Computed values

In4BP5 (R3m) by AM05 (remark: doubtful: it includes the strain energy of another functional's geometry) → formation energy 0.01 eV per atom
Hf2CSb (P63/mmc) by LDA (VWN)+SOC → computed band gap 0.00 eV
In3Al2P4N (R3m) by GFN1-xTB (tight binding) → elastic constant C44 21.59 GPa, Poisson's ratio (Hill average) 0.355, Vickers hardness (empirical estimate) 3.214 GPa, longitudinal speed of sound in a polycrystal 4.930 km/s, transverse speed of sound in a polycrystal 2.337 km/s, elastic Debye temperature 275.8 K
Ta2V2GeSi (P4mm) by SevenNet-0 (machine-learned potential) → lowest optical phonon at the zone centre (negative if imaginary) 76.36 cm⁻¹